DFT results

formula, space group, system, method, work function Φ [eV]
Hf5P10Pa2U2, P-1, (001)-oriented surface, r²SCAN, 3.9
La2Pt2O7, Fd-3m, (211) surface, r²SCAN, 4.8
TiTa3S6, P6322, (0001) surface, r2SCAN+rVV10, 3.1
Ta7B4C6, C2/m, (001) surface, r²SCAN, 6.4
BrGe4SiY3, Pmmn, (001)-oriented surface, r2SCAN+rVV10, 3.3
AlGeSi4Ti3, I4_1/amd, (118)-oriented surface, r²SCAN, 4.3
Hf3Zr2Hg2C2N2, R-3m, (0001) surface, r²SCAN, 4.4
Ge2MnZr2, P4/mbm, (201)-oriented surface, r²SCAN, 4.2
BaInNOSc3, P4/nmm, (001)-oriented surface, r²SCAN, 1.8
Cu2IrZn, C2/m, (131)-oriented surface, r²SCAN, 5.0
BaAu, Cmcm, (101) surface, r²SCAN, 2.3
SiTc2, I4/mmm, (103)-oriented surface, r²SCAN, 4.8
Ga2Zr, Cmmm, (110)-oriented surface, r²SCAN, 4.5
PdSn4, P3_121, (10-11)-oriented surface, r²SCAN, 4.3
NaCl-type GeTh, -, (100)-oriented surface, PBEsol, 4.0
Lu5Co4Ge10, P4/mbm, "(100) surface, no spin", r²SCAN, 4.2
AlHgMg, P-3m1, (10-10)-oriented surface, r²SCAN, 3.8
AuIrZr, Cmcm, (001)-oriented surface, r²SCAN, 4.4
Ir2O6Pd, P4_2/mnm, (112)-oriented surface, r²SCAN, 6.2
CoGeO4, Cmmm, (010)-oriented surface, r²SCAN, 8.0
beta-GeTa3, -, (110)-oriented surface, r²SCAN, 3.7
Hf2ReZn, Fm-3m, (311) surface, PBEsol, 3.8
GaZr, Cmcm, (101)-oriented surface, r²SCAN, 4.4
Bi2S, P-3m1, (0001)-oriented surface, r2SCAN+rVV10, 5.4